Calculated properties

| crystal | system | theory | angle C-Ru-C [°] | smallest C-Ru-allyl angle [degrees] | largest C-Ru-allyl angle [degrees] |
|---|---|---|---|---|---|
| gaseous Ru(allyl)Br(CO)2⁺ | doublet, cation of: (allyl)bromodicarbonylruthenium | ωB97X-D3(BJ) | 91 | 99 | 120 |
| gaseous Ru(allyl)Br(CO)2 | name: (allyl)bromodicarbonylruthenium | ωB97X-D3(BJ) | 89 | 99 | 136 |